Simulation summary

[r²SCAN] Ti3V2Ge3 in P63/mcm, (10-10) surface: surface energy σ = 2.06 J m⁻²